| Crystal | System | Method | Computed largest gap near EF [eV] | Computed occupied-unoccupied gap [eV] | Total spin moment per cell [μB] | Maximum local spin moment [μB] |
|---|---|---|---|---|---|---|
| y-Y₂Si₂O₇ | Ti substitutional on Y, 1 of 8 replaced | SOGGA11-X | 6.361 | 6.361 | 1 | 0.905 |